DFT results

Within r²SCAN, the (100) surface plane of BaGaAlSe₄ [#23] is found to have a surface energy σ of 0.25 J m⁻².